Ga12CuY2 (P4/nbm, no. 125) was studied in r²SCAN, where its mean Bader charge (Y) equals 1.63 e, its mean Bader charge (Cu) equals -0.40 e and its mean Bader charge (Ga) equals -0.24 e. Co21Sn2B6 (Fm-3m) was studied in r²SCAN, where its mean Bader charge (Co) equals 0.08 e, its mean Bader charge (Sn) equals 0.63 e and its mean Bader charge (B) equals -0.51 e. Within r²SCAN, Al8Cu4Dy (I4/mmm, no. 139) is found to have a mean Bader charge (Dy) of 1.35 e, a mean Bader charge (Cu) of -1.50 e and a mean Bader charge (Al) of 0.58 e. AuAgPd3Sr (P-6m2, no. 187) was studied in r²SCAN, where its mean Bader charge (Sr) equals 1.47 e, its mean Bader charge (Pd) equals -0.30 e, its mean Bader charge (Ag) equals -0.08 e and its mean Bader charge (Au) equals -0.49 e.